{"formula": "β1-SiNi3", "xc": "DFT-PBE", "average volume per atom [Å³/atom]": 10.8}
{"formula": "Hf3ZrN2", "sg": "#38", "case": "biaxially strained by +0.75% in the (100) plane", "xc": "SevenNet-l3i5 (machine-learned potential)", "average volume per atom [Å³/atom]": 15.9}